Relaxed structures from a DFT study of randomly placed F atoms on Si sites in NiSi (Pnma); 6.2 per 100 lattice sites, or 12% of the Si sites

They can include metastable forms, forms that only their symmetry keeps from distorting, and reference structures, such as a clean host or a free molecule. Many lattices were held, and may come from another functional. Learned potentials proposed many of the starting structures, and made any amorphous part.

A periodic cell (12 F, 96 Ni and 84 Si atoms), relaxed in PBEsol with the lattice free:
192
Lattice="-0.0019 6.2514 -11.5001 -10.5 -6.2786 -5.7668 -10.4829 6.262 5.7542" pbc="T T T"
Ni -10.424 -0.9 -15.313
Si -11.976 0.797 -14.853
Si -14.056 2.334 -14.079
F -8.957 2.38 -13.677
Ni -15.73 3.908 -13.406
Ni -10.429 0.647 -13.19
Ni -5.299 4.02 -13.192
Ni -10.48 4.084 -13.186
Ni -13.017 0.814 -12.661
Ni -13.067 3.866 -12.713
Ni -7.821 0.813 -12.539
Ni -7.787 3.945 -12.52
Si -11.436 -0.868 -11.936
Si -11.408 2.362 -11.945
Si -6.22 2.353 -11.862
Si -16.665 5.401 -11.854
Si -11.515 5.515 -11.872
Si -6.258 5.552 -11.911
F -16.713 2.472 -11.489
Si -14.675 0.73 -11.185
F -14.41 3.804 -11.187
Si -9.55 0.826 -11.055
Si -4.243 3.943 -11.089
Si -9.523 -2.433 -10.977
Si -9.533 3.987 -11.045
Ni -13.123 -0.887 -10.444
Ni -7.961 -0.774 -10.368
Ni -13.132 2.318 -10.385
Ni -7.929 2.394 -10.381
Ni -18.426 5.353 -10.364
Ni -2.565 5.514 -10.382
Ni -7.927 5.592 -10.374
Ni -13.104 5.768 -10.291
Ni -15.737 2.034 -9.771
Ni -5.258 5.509 -9.76
Ni -10.532 -3.938 -9.695
Ni -10.533 -0.77 -9.731
Ni -10.564 2.416 -9.695
Ni -5.325 2.406 -9.694
Ni -10.569 5.572 -9.689
Ni -15.818 5.665 -9.711
F -16.517 3.8 -9.247
Si -12.172 0.758 -9.093
Si -6.926 0.798 -9.056
Si -12.237 3.998 -9.09
Si -17.516 7.029 -9.055
Si -12.136 -2.437 -9.033
Si -1.654 3.872 -9.033
Si -6.935 3.989 -9.042
Si -6.886 7.064 -8.941
Si -12.233 7.262 -8.867
Si -14.096 -0.795 -8.291
Si -3.49 5.499 -8.271
Si -8.839 -0.798 -8.212
Si -14.114 2.269 -8.214
Si -8.859 2.39 -8.192
Si -3.611 2.376 -8.244
Si -8.882 5.506 -8.191
Si -14.068 5.599 -8.166
F -14.822 8.545 -8.233
Si -8.791 8.621 -8.177
Si -19.196 5.378 -8.107
Ni -10.374 -2.368 -7.594
Ni -10.469 0.77 -7.563
Ni -5.22 0.753 -7.56
Ni -5.202 3.976 -7.579
Ni -5.074 7.01 -7.596
Ni -10.436 10.066 -7.596
Ni -15.73 0.68 -7.544
Ni -10.531 3.963 -7.541
Ni -10.451 7.098 -7.475
Ni -15.686 3.961 -7.417
Ni -15.803 6.923 -7.416
Ni -7.846 -2.384 -6.9
Ni -13.124 -2.242 -6.926
Ni -13.069 0.708 -6.862
Ni -7.852 0.774 -6.88
Ni -13.099 3.896 -6.89
Ni -2.596 3.895 -6.868
Ni -13.204 9.834 -6.933
Ni -7.857 10.334 -6.915
Ni -7.836 3.965 -6.837
Ni -7.893 6.992 -6.846
Ni -18.35 3.814 -6.685
Ni -13.021 7.067 -6.704
F -11.76 -4.257 -6.435
Si -11.406 -0.874 -6.211
Si -6.23 -0.819 -6.209
Si -16.687 2.299 -6.155
Si -11.469 2.332 -6.217
Si -6.224 2.358 -6.234
Si -6.205 5.567 -6.194
Si -16.806 5.443 -6.136
Si -11.486 5.513 -6.103
Si -11.461 8.678 -6.072
Si -9.586 10.307 -5.45
Si -9.61 -2.49 -5.414
Si -14.757 -2.426 -5.384
Si -9.529 0.724 -5.357
Si -9.551 3.925 -5.359
Si -4.357 3.969 -5.381
Si -14.778 0.729 -5.339
Si -4.273 0.742 -5.311
Si -14.758 3.926 -5.345
Si -14.802 7.05 -5.293
Si -9.534 7.108 -5.24
Si -9.463 -5.498 -5.115
Ni -7.983 2.332 -4.769
Ni -13.068 -3.947 -4.692
Ni -7.865 -3.837 -4.739
Ni -13.111 -0.87 -4.7
Ni -7.944 -0.913 -4.708
Ni -13.14 2.322 -4.69
Ni -2.78 2.487 -4.715
Ni -7.956 5.506 -4.689
Ni -7.934 8.695 -4.695
Ni -18.451 2.162 -4.613
Ni -13.233 5.458 -4.65
Ni -13.23 8.627 -4.643
Ni -15.749 -0.923 -4.077
Ni -5.304 2.28 -4.091
Ni -5.271 5.647 -4.059
Ni -10.498 -0.851 -3.99
Ni -5.328 -0.867 -4.01
Ni -10.55 2.313 -4.04
Ni -15.736 2.415 -4.041
Ni -15.818 5.435 -3.96
Ni -10.487 5.421 -3.977
Ni -10.414 8.82 -3.999
Ni -10.283 -3.851 -3.759
Si -6.939 0.765 -3.407
Si -17.469 3.811 -3.351
F -6.474 3.901 -3.362
Si -12.076 -2.434 -3.307
F -17.027 0.681 -3.332
Si -12.139 0.725 -3.349
Si -12.156 3.939 -3.302
Si -6.987 7.029 -3.272
Si -6.958 -2.386 -3.247
F -11.929 6.935 -2.741
Si -8.801 2.354 -2.596
Si -14.064 -0.851 -2.541
Si -3.591 -0.919 -2.468
Si -8.772 -0.795 -2.468
Si -14.089 2.292 -2.505
Si -3.624 2.403 -2.53
Si -14.077 5.447 -2.466
Si -8.658 8.763 -2.532
Si -19.315 2.208 -2.41
Si -8.779 5.45 -2.438
Ni -5.222 0.766 -1.865
Ni -10.36 3.849 -1.881
Ni -15.68 0.669 -1.767
Ni -10.426 0.742 -1.837
Ni -15.738 3.882 -1.847
Ni -10.224 7.242 -1.84
Ni -5.229 3.963 -1.712
Ni -10.426 10.064 -1.697
Ni -20.786 0.71 -1.488
Ni -2.717 0.777 -1.31
Ni -13.08 0.736 -1.168
Ni -13.109 3.801 -1.179
Ni -7.836 0.877 -1.14
Ni -7.881 3.791 -1.077
Ni -13.178 7.148 -1.112
Ni -7.833 7.099 -1.063
Ni -18.38 0.633 -1.003
F -1.314 -0.48 -0.654
Si -16.747 2.249 -0.532
Si -11.429 2.36 -0.519
Si -6.186 2.339 -0.426
Si -6.309 5.455 -0.386
Si -11.446 8.568 -0.305
F -11.891 5.612 -0.201
Si -14.805 0.763 0.345
Si -4.23 0.79 0.345
Si -14.813 3.803 0.33
Si -9.552 3.862 0.349
Si -9.567 0.804 0.355
Si -9.614 7 0.366
Ni -13.102 2.292 0.946
Ni -7.921 2.273 1.096
Ni -13.327 5.275 1.134
Ni -8.057 5.458 1.056
Ni -15.888 2.307 1.601
Ni -10.571 5.289 1.713
Ni -10.502 2.333 1.754
Ni -5.305 2.304 1.75
Si -6.944 3.921 2.412
Si -12.246 3.778 2.504
F -11.57 6.908 2.686
Si -8.914 5.502 3.234

A periodic cell (12 F, 96 Ni and 84 Si atoms), relaxed in PBEsol with the lattice free:
192
Lattice="-0.0301 0.0118 -11.492 -10.4921 -9.3694 -0.0169 -10.5244 9.4025 -0.0374" pbc="T T T"
Si -14.796 -2.303 -11.201
Si -14.825 0.806 -11.157
Si -4.315 0.868 -11.218
Si -9.559 -2.246 -11.081
Si -20.104 0.825 -11.143
Si -14.787 3.909 -11.14
Si -4.382 3.893 -11.127
Si -9.62 3.969 -11.136
Si -9.559 7.084 -11.139
Si -9.498 -5.44 -11.04
Si -4.345 -2.296 -11.043
F -9.018 1.113 -10.897
Ni -18.449 -0.668 -10.453
Ni -13.19 5.509 -10.472
Ni -8.004 5.517 -10.509
Ni -13.221 -3.907 -10.445
Ni -7.995 -3.854 -10.423
Ni -13.197 -0.731 -10.426
Ni -2.693 -0.71 -10.398
Ni -18.432 2.28 -10.427
Ni -13.199 2.31 -10.436
Ni -2.688 2.354 -10.394
Ni -7.81 -1.043 -10.279
Ni -7.914 2.543 -10.041
Ni -5.255 -3.995 -9.753
Ni -15.822 -3.747 -9.837
Ni -15.826 -0.749 -9.784
Ni -5.255 -0.568 -9.806
Ni -15.827 2.359 -9.796
Ni -10.649 2.357 -9.801
Ni -10.564 5.548 -9.756
Ni -10.55 8.607 -9.755
Ni -10.56 -7.006 -9.709
Ni -10.563 -3.867 -9.723
Ni -10.649 -0.786 -9.687
Ni -5.209 2.201 -9.723
Si -6.94 -5.438 -9.09
Si -17.49 -2.317 -9.128
Si -12.202 -2.349 -9.053
F -6.565 3.699 -9.122
Si -12.16 3.921 -9.116
Si -12.209 7.088 -9.096
Si -12.19 -5.426 -9.041
Si -6.97 0.685 -8.98
Si -17.411 0.795 -8.985
Si -12.193 0.802 -9.037
Si -1.672 0.79 -9.011
F -6.661 -2.315 -8.671
F -8.901 2.609 -8.405
Si -14.239 -3.843 -8.256
Si -14.124 -0.794 -8.26
Si -8.925 -0.659 -8.268
Si -8.816 5.449 -8.293
Si -14.085 5.475 -8.288
Si -8.878 -7.054 -8.24
Si -8.831 -3.895 -8.225
Si -3.676 -0.812 -8.209
Si -19.33 -0.732 -8.188
Si -14.141 2.333 -8.243
Si -3.586 2.334 -8.2
Ni -15.691 3.909 -7.656
Ni -10.43 -8.624 -7.585
Ni -10.421 -5.421 -7.601
Ni -15.837 -2.26 -7.621
Ni -15.674 0.781 -7.558
Ni -10.484 7.067 -7.6
Ni -10.473 -2.365 -7.535
Ni -10.569 0.69 -7.501
Ni -5.226 0.813 -7.492
Ni -5.242 3.818 -7.497
Ni -10.516 4.042 -7.547
Ni -5.094 -2.412 -7.432
Ni -7.942 -2.148 -6.95
Ni -7.858 -5.609 -6.936
Ni -13.182 -5.31 -6.936
Ni -13.116 -2.363 -6.944
Ni -2.659 0.663 -6.894
Ni -18.39 0.909 -6.878
Ni -13.115 3.92 -6.927
Ni -7.915 6.979 -6.925
Ni -13.116 7.066 -6.896
Ni -7.759 0.651 -6.776
Ni -13.149 0.759 -6.848
Ni -7.881 3.929 -6.813
F -6.564 -3.68 -6.512
Si -11.478 2.379 -6.26
Si -6.267 5.468 -6.28
F -12.069 -7.003 -6.215
Si -11.481 -3.945 -6.176
Si -11.495 -0.843 -6.152
Si -0.967 -0.754 -6.177
Si -16.686 2.374 -6.233
Si -11.476 5.53 -6.229
Si -6.126 -0.805 -6.101
Si -6.281 2.329 -6.134
F -16.269 -1.065 -6.005
Si -14.906 4.058 -5.472
Si -9.605 -8.498 -5.377
Si -9.536 -5.462 -5.406
Si -9.476 -2.396 -5.354
Si -9.563 0.769 -5.387
Si -9.549 3.933 -5.381
Si -4.417 3.937 -5.371
Si -9.582 7.117 -5.378
Si -4.305 -2.445 -5.296
Si -4.277 0.776 -5.263
Si -14.816 0.884 -5.306
F -14.311 -2.515 -5.232
Ni -7.712 -3.966 -4.832
Ni -13.134 5.44 -4.789
Ni -7.888 -6.97 -4.668
Ni -2.678 -0.826 -4.66
Ni -18.501 -0.664 -4.721
Ni -13.194 -0.703 -4.658
Ni -7.967 2.312 -4.672
Ni -13.197 2.526 -4.735
Ni -7.946 5.575 -4.703
Ni -13.249 -6.87 -4.555
Ni -13.092 -4.099 -4.566
Ni -7.896 -0.806 -4.63
Ni -15.948 -3.76 -4.174
Ni -10.579 -3.917 -4.087
Ni -10.54 -0.81 -4.008
Ni -15.791 -0.74 -3.998
Ni -10.584 2.414 -4.03
Ni -15.825 2.516 -3.991
Ni -10.566 5.493 -4.013
Ni -10.653 8.661 -4.009
Ni -10.439 -6.98 -3.889
Ni -5.194 -3.952 -3.862
Ni -5.29 -0.845 -3.932
Ni -5.329 2.336 -3.946
Si -17.467 -2.212 -3.362
Si -17.39 0.833 -3.407
Si -12.227 0.86 -3.417
Si -6.895 3.967 -3.366
Si -6.97 -2.464 -3.267
Si -12.17 -2.327 -3.296
Si -1.704 0.859 -3.332
Si -12.237 4.007 -3.261
Si -12.264 6.983 -3.314
Si -12.087 -5.508 -3.182
Si -6.981 -5.347 -3.239
Si -6.922 0.766 -3.241
F -14.378 -3.863 -2.949
Si -19.384 -0.721 -2.589
Si -14.089 -0.823 -2.514
Si -8.825 -0.821 -2.478
Si -8.875 2.333 -2.52
Si -14.098 2.432 -2.503
Si -8.876 5.532 -2.522
Si -8.757 -6.984 -2.439
F -9.43 -3.873 -2.442
Si -3.556 -0.811 -2.445
Si -3.598 2.455 -2.419
F -14.512 5.508 -2.284
Ni -15.719 0.811 -1.863
Ni -10.552 0.785 -1.945
Ni -5.123 0.79 -1.85
Ni -10.46 -8.589 -1.8
Ni -15.772 -2.263 -1.824
Ni -10.463 3.892 -1.833
Ni -10.508 7.091 -1.849
Ni -10.415 -5.527 -1.658
Ni -10.5 -2.163 -1.72
Ni -5.25 -2.237 -1.717
Ni -5.309 3.763 -1.744
Ni -15.776 3.864 -1.737
Ni -18.369 -2.252 -1.19
Ni -7.944 0.733 -1.186
Ni -18.357 0.77 -1.17
Ni -13.106 0.796 -1.18
Ni -7.906 4.019 -1.218
Ni -7.782 -2.301 -1.052
Ni -12.983 -2.237 -1.078
Ni -2.543 0.809 -1.129
Ni -12.975 3.815 -1.054
Ni -13.06 7.084 -1.076
Ni -7.761 -5.481 -1.041
Ni -13.014 -5.434 -1.041
Si -16.717 -0.748 -0.477
Si -16.744 2.329 -0.471
Si -6.214 5.441 -0.494
Si -11.471 5.493 -0.485
Si -11.456 -7.02 -0.406
Si -6.225 -3.864 -0.37
Si -11.444 -3.845 -0.409
Si -0.971 -0.776 -0.415
Si -6.246 -0.696 -0.43
Si -11.394 -0.631 -0.372
Si -11.392 2.255 -0.433
F -6.925 2.313 -0.184

A periodic cell (12 F, 96 Ni and 84 Si atoms), relaxed in PBEsol with the lattice free:
192
Lattice="5.2329 -0.0064 -11.4249 10.5269 6.3022 5.7444 5.2405 -12.5659 -0.0047" pbc="T T T"
Si 6.083 -2.33 -11.083
Ni 7.781 -3.817 -10.354
Ni 7.842 -7.03 -10.321
Ni 7.897 -0.968 -10.238
Ni 5.029 -0.715 -9.828
Ni 10.401 -7.039 -9.672
Ni 10.357 -10.248 -9.618
Ni 10.471 -3.929 -9.635
Si 8.819 -8.656 -9.012
Si 14.089 -8.654 -8.994
Si 8.805 -5.427 -8.995
Si 8.879 -2.403 -8.9
Si 8.789 0.784 -8.942
F 6.571 -0.845 -8.56
Si 12.139 -10.266 -8.151
Si 12.108 -7.114 -8.211
Si 12.186 -0.742 -8.167
Si 6.94 -7.033 -8.139
Si 6.934 -3.88 -8.138
Si 12.218 -3.923 -8.089
Ni 15.731 -8.671 -7.469
Ni 10.5 -8.646 -7.479
Ni 10.511 -5.462 -7.478
Ni 5.299 -2.428 -7.46
Ni 10.532 0.741 -7.484
Ni 5.229 0.852 -7.456
Ni 15.733 -5.494 -7.403
Ni 10.585 -2.387 -7.44
Ni 7.935 -8.604 -6.797
Ni 13.122 -8.622 -6.826
Ni 13.06 -5.677 -6.821
Ni 7.914 -5.485 -6.768
Ni 8.012 -2.417 -6.752
Ni 13.107 -2.24 -6.773
Ni 13.268 0.681 -6.751
Ni 7.963 0.782 -6.757
Ni 13.166 4.018 -6.785
Ni 18.336 -5.503 -6.687
F 14.627 -3.705 -6.53
Si 4.307 -0.803 -6.15
Si 9.52 2.331 -6.159
Si 14.766 5.6 -6.212
Si 9.519 -10.224 -6.128
Si 14.793 -7.065 -6.149
Si 9.563 -7.048 -6.112
Si 9.552 -3.931 -6.065
Si 9.548 -0.79 -6.124
Si 14.751 2.373 -6.114
Si 14.853 -0.762 -6.045
Si 11.489 0.788 -5.37
Si 6.226 -8.57 -5.344
Si 11.469 -8.636 -5.294
Si 11.475 -5.486 -5.257
Si 6.249 -2.339 -5.335
Si 6.234 0.767 -5.325
Si 16.731 0.84 -5.257
Si 11.488 3.932 -5.338
Si 6.188 -5.498 -5.239
Si 16.611 -5.442 -5.243
Si 11.54 -2.398 -5.241
Si 16.776 -2.334 -5.179
Ni 7.798 -0.819 -4.693
Ni 7.794 2.398 -4.654
Ni 7.855 -10.196 -4.637
Ni 7.851 -7.053 -4.609
Ni 13.108 -7.057 -4.616
Ni 18.291 -7.033 -4.606
Ni 7.829 -3.952 -4.585
Ni 13.152 -3.979 -4.553
Ni 18.324 -3.934 -4.587
Ni 2.646 -0.663 -4.609
Ni 13.088 2.318 -4.601
Ni 13.122 -0.742 -4.547
Ni 10.538 -0.861 -4.016
Ni 10.501 2.448 -4.02
Ni 10.467 -10.228 -3.941
Ni 5.179 -7.125 -3.905
Ni 10.482 -7.102 -3.933
Ni 15.71 -7.131 -3.914
Ni 5.237 -3.853 -3.918
Ni 10.453 -3.94 -3.884
Ni 5.216 -0.791 -3.931
Ni 15.753 -0.723 -3.865
Ni 15.726 2.381 -3.9
Ni 15.784 -3.876 -3.814
Si 14.116 -2.362 -3.265
Si 3.523 -2.316 -3.317
Si 8.855 -2.31 -3.268
F 9.482 0.781 -3.259
Si 14.127 3.966 -3.279
Si 8.829 -8.655 -3.244
Si 14.071 -8.674 -3.24
Si 8.844 -5.51 -3.227
Si 14.179 -5.517 -3.242
Si 19.282 -5.487 -3.213
Si 3.604 0.81 -3.229
Si 14.106 0.817 -3.194
Si 6.823 -10.299 -2.455
Si 1.571 -0.684 -2.461
Si 6.988 -0.688 -2.526
Si 6.99 2.235 -2.484
Si 6.874 -7.127 -2.392
Si 12.225 -7.125 -2.405
Si 17.398 -7.128 -2.419
Si 6.944 -3.861 -2.4
Si 12.178 -3.932 -2.418
Si 12.192 -0.748 -2.383
Si 12.152 2.415 -2.425
Si 17.41 -3.919 -2.327
Ni 5.243 -8.718 -1.766
Ni 10.56 -8.714 -1.772
Ni 10.627 -5.582 -1.837
Ni 5.292 -5.431 -1.762
Ni 5.278 -2.289 -1.786
Ni 10.623 -2.303 -1.799
Ni 15.863 -5.552 -1.73
Ni 15.806 -2.259 -1.737
Ni 5.316 0.758 -1.74
Ni 15.826 0.827 -1.705
Ni 10.501 3.873 -1.746
Ni 10.599 0.818 -1.569
Ni 13.109 -8.805 -1.098
Ni 7.864 -8.749 -1.085
Ni 7.878 -5.57 -1.132
Ni 13.194 -5.455 -1.132
Ni 13.189 -2.357 -1.07
Ni 2.614 -2.314 -1.119
Ni 7.893 -2.169 -1.134
Ni 2.679 0.809 -1.122
Ni 13.233 3.932 -1.105
Ni 18.393 -5.546 -1.04
Ni 7.879 0.746 -1.007
Ni 13.154 0.871 -1.025
Si 4.281 -7.051 -0.46
Si 9.526 -7.088 -0.48
Si 9.535 -10.242 -0.373
Si 14.845 -3.945 -0.434
Si 4.285 -3.849 -0.409
Si 4.254 -0.789 -0.381
Si 14.765 -0.737 -0.365
Si 14.814 2.398 -0.359
F 8.996 -3.906 -0.334
Si 9.589 -0.814 -0.33
Si 9.484 2.323 -0.313
F 14.446 -6.933 0.149
F 11.191 4.054 0.198
Si 11.438 -5.496 0.312
Si 6.125 -8.714 0.429
Si 11.424 -8.671 0.438
Si 6.24 -5.485 0.436
Si 11.432 -2.47 0.405
Si 6.205 -2.313 0.424
Si 16.71 -5.382 0.497
F 1.403 0.576 0.531
Si 6.24 0.786 0.476
Si 11.457 0.844 0.549
Ni 7.81 -7.14 1.034
Ni 13.119 -3.917 1.006
Ni 7.819 -10.121 1.127
Ni 7.789 -0.792 1.079
Ni 13.07 -0.825 1.148
Ni 13.15 2.314 1.142
Ni 12.835 -7.089 1.196
Ni 7.74 -3.902 1.206
Ni 7.792 2.342 1.164
Ni 15.941 -7.081 1.588
Ni 10.517 -4.155 1.713
Ni 15.757 -3.699 1.734
Ni 10.423 -7.027 1.757
Ni 5.193 -0.755 1.813
Ni 10.541 -0.778 1.79
Ni 5.173 2.293 1.771
Ni 10.367 2.315 1.821
F 9.361 4.205 2.274
F 13.596 -5.453 2.392
Si 8.87 0.707 2.441
Si 8.765 -5.532 2.453
F 9.55 -2.527 2.547
Si 14.011 -2.419 2.516
Si 14.124 0.79 2.47
F 7.408 2.774 3.092
Si 12.168 2.402 3.234
Si 12.016 -7.014 3.384
F 11.651 -3.873 3.429
Si 12.202 -0.784 3.398
Ni 15.549 -5.455 3.618
Ni 10.566 0.835 3.979
Ni 10.537 3.932 3.987
Ni 10.692 -2.278 4.218
Ni 13.298 -2.365 4.74
Ni 13.193 0.885 4.663
Si 14.851 -4.077 5.34
